DFT results

We ran GGA-PBEsol on the (11-20) surface of IrRhNi2Al4 (space group R-3m) (10.4 Å film) and found that its surface energy γ is 1.72 J/m^2.
When a (100) slab of orthorhombic Co₃Ni₂Pt₃ (space group Immm) (3.6 Å film) is calculated with HSE, the calculated band gap is 0.00 eV.
When a neutral vacancy on the Si sublattice (site 1 of 2) in monoclinic C₅Mo₂Si₃ (space group Cm) (30-atom cell) is calculated with optB88-vdW, the density of electronic states g(E) within roughly 0.4 eV on either side of the Fermi level is 0.398 states/eV per atom.
We ran DFT-LDA on a (001) slab of cubic InPtSr (space group P2₁3) (7.0 Å film) and found that its calculated band gap is 0.00 eV.
When monoclinic Ir₂SiSr₂ (space group C2/c) is calculated with r²SCAN, the smallest interatomic separation is 2.434 Å.
When a (001) slab of orthorhombic Ca₂IrSr (space group Cmcm) (4.6 Å film) is calculated with r2SCAN+SOC (remark: doubtful: it includes the strain energy of another functional's geometry), the surface energy γ is 0.53 J/m^2.
We ran DFT-LDA on an Au atom occupying a Pt lattice site (next to 5 Ag and 3 Pt) in orthorhombic Ag₅Pt₅Sr₂ (space group Pmmm) (1 in 10) (remark: doubtful: it includes the strain energy of another functional's geometry) and found that its ΔE_sub is -0.02 eV.
We ran r²SCAN on monoclinic CoMo₂Ni₃Si₆ (space group Pm) and found that its density of electronic states g(E) within roughly 0.4 eV on either side of the Fermi level is 0.491 states/eV per atom and its alloy formation enthalpy from the R3m parent compounds MoNi₂Si₃ and MoCo₂Si₃ is 11.18 meV/atom.
We ran GGA-PBEsol on a (101) slab of tetragonal CuIr (space group P4/nmm) (10.1 Å film) and found that its density of electronic states g(E) within roughly 0.2 eV on either side of the Fermi level is 0.988 states/eV per atom.
When a (111) slab of cubic BCo₆Sn₂ (space group Fm3̄m) (4.3 Å film) is calculated with GGA-PBEsol, the net spin moment is 0.65 μ_B/atom.
We ran HSE on a neutral Sn interstitial in TiTaSn4 (space group I4/mcm) (24-atom cell, from the pure elements) (remark: doubtful: it includes the strain energy of another functional's geometry) and found that its formation energy is 2.03 eV.
We ran HSE12s on a (101̄1) slab of rhombohedral LaLuO₃ (lanthanum lutetium oxide) (space group R3̄) (9.6 Å film) and found that its E_vac − E_CBM is 1.00 eV.